r2SCAN+D3(BJ)-ATM run on MgScPtAu (F-43m, No. 216) finished: density of states within about 0.4 eV of the Fermi level = 0.468 states/eV per atom